Computed values

LDA run on MgNbCo2, (110)-oriented slab, about 11 Å thick, with Ga for the outermost Mg finished: N(E) within ~0.2 eV of EF = 0.902 states/eV per atom, highest spin magnetic moment among all atomic sites = 0.000 μ_B
HSE06 run on Mg2LaZn2Sn2(11-20) (space group #166), 7.0 Å film finished: N(E) within ~0.2 eV of EF = 0.302 states/eV per atom